At the r²SCAN level, Mo2IrPt5 [Amm2] (under biaxial strain of -2% in the (001) plane) shows a density of states within about 0.2 eV of the Fermi level of 0.811 states/eV per atom, an energy relative to the unstrained cell of 20.01 meV/atom and a mean in-plane stress, positive in tension of -10.69 GPa.
At the r2SCAN+D3(BJ) level, In2Ga2P3As [Pm] shows a volume of 23.3 Å³/atom.
At the DFT-LDA level, PuBi [Fm-3m] shows a bulk modulus of 62 GPa. Experiment gives PuBi (Fm-3m) a bulk modulus of 61 GPa (NaCl type).
At the HSE level, MnRh2In [P4/mmm] (under biaxial strain of -1% in the (001) plane) shows a density of states within about 0.2 eV of the Fermi level of 0.189 states/eV per atom, a spin polarisation near the Fermi level of -15.13 %, a largest spin moment on one atom of 4.296 μB, an energy relative to the unstrained cell of 2.573 meV/atom and a mean in-plane stress, positive in tension of -2.698 GPa.
According to r²SCAN, NiAlAsSe [R3m] has a lowest optical phonon at the zone centre (negative if imaginary) of 61.86 cm⁻¹.
At the GGA-PBEsol level, In4GaP5 [I-4] (remark: doubtful) shows a static dielectric constant of 14.1.
According to DFT-LDA, ScSiSe3 [P-31m] has a formation energy of -1.04 eV/atom.
At the SCAN level, delafossite InAgO2 (under +1.12% shear between [1-100] and [11-20]) (remark: doubtful) shows a hole mass (harmonic mean over directions) of 1.099 m_e.